Calculated properties

We ran r2SCAN on ordered KMg0.5Zn0.5F3 (#225) and found that its mean κ_lat (T = 300 K) is 4.016 W m-1 K-1 and its orientation-averaged phonon thermal conductivity at 300 K for isotopically pure material is 4.032 W m-1 K-1.
We ran PET-OMAD-S+D3(BJ) (machine-learned potential) on cubic antiperovskite Ca3NSb (at 3 GPa) and found that its mean κ_lat (T = 300 K) is 8.097 W m-1 K-1 and its orientation-averaged phonon thermal conductivity at 300 K for isotopically pure material is 8.280 W m-1 K-1.